Computed values

Crystal	Space group	Case	Method	Result
ordered Hf0.2Ti0.8S2	P-3m1, No. 164	+1.5% biaxial strain in the (0001) plane	r2SCAN+D3(BJ)	calculated band-gap energy 0.32 eV
Cu3RuCa2O6	C2/m, No. 12	-	PBEsol	density of states N(E) averaged over approximately E_F ± 0.4 eV 0.435 states/eV per atom; DOS spin polarization near E_F 4.61 %; largest local spin magnetic moment μ_spin 1.284 μB
ordered PbS0.4Se0.2Te0.4	I4mm, No. 107	at 6 GPa	PET-OMAD-S (machine-learned potential)	cell volume per atom 26.7 A^3/atom
In4AuCuSr2	Amm2, No. 38	-	MACE-MPA-0 (machine-learned potential)	cell volume per atom 25.7 A^3/atom